{"formula": "Ru(0001), with a quarter layer of O in hcp hollows (2×2)", "case": "Cl atom (in Cl2Si; bonded to Si) of reacted SiCl4 (split into Cl2Si (on O and Ru) and 2 × Cl (on Ru)), coverage 0.99 per nm²", "xc": "r²SCAN+rVV10", "remark": "other products may be lower", "bond length Cl-Si [Å]": 2.04, "height above the adsorbate-free surface's top heavy atom [Å]": 2.6}
{"formula": "bare Si(100) p(2×2) surface with tilted dimers", "case": "Cl atom (bonded to Si of the surface; one of 2 alike) of intact adsorbed InCl3, θ = 0.85 nm⁻²", "xc": "r²SCAN+rVV10", "remark": "partly dissociated, with a bond stretched by over 18%; at best metastable, as a reacted form is lower", "bond length Cl-Si (to the surface) [Å]": 2.14, "height above the adsorbate-free surface's top heavy atom [Å]": 1.5}